Calculated properties

Calculations on substitutional fluorine on the oxygen site in Ti3Sn7O20 in Cmmm (Wyckoff 8o, x = 0.2, y = 0, z = 0.3) with r2SCAN with HSE06 band edges (remark: further charges may be stable) yield a transition level above valence band (+1/0) of 3.19 eV and a transition level below conduction band (+1/0) of 0.51 eV.

Calculations on a neutral barium-site vacancy in A-site-ordered perovskite BaLaCo2O6 (Ba-rich limit) with r2SCAN+U yield a formation energy of 8.63 eV.